monoclinic ZrO2, C–Ta defect pair (CO–TaZr)
functional: HSE06 hybrid DFT
metastable transition level above valence band (+3/+2): 2.61 eV
metastable transition level below conduction band (+3/+2): 2.59 eV
metastable transition level above valence band (+2/+1): 2.71 eV
metastable transition level below conduction band (+2/+1): 2.50 eV
metastable transition level above valence band (+1/0): 2.81 eV
metastable transition level below conduction band (+1/0): 2.40 eV